First-principles data

Q: What does DFT (r2SCAN) give for Pd4Se (space group No. 114)?
A: The equilibrium crystal shape (ECS) elongation is 1, the flatness of the Wulff construction is 1.06, the fraction of the Wulff shape covered by the predominant {hkl} family is 22 %, the area-averaged γ of the equilibrium crystal shape (ECS) is 1.157 J/m², the nanoparticle formation energy (size 5 nm) is -0.033 eV/atom and the Wulff crystal sphericity is 0.98.

Q: What does r²SCAN+rVV10 give for Ti2Ge (space group No. 189)?
A: The equilibrium crystal shape (ECS) elongation is 1, the flatness of the Wulff construction is 1.06, the area-averaged γ of the equilibrium crystal shape (ECS) is 2.301 J/m², the nanoparticle formation energy (size 5 nm) is -0.403 eV/atom and the Wulff crystal sphericity is 0.96.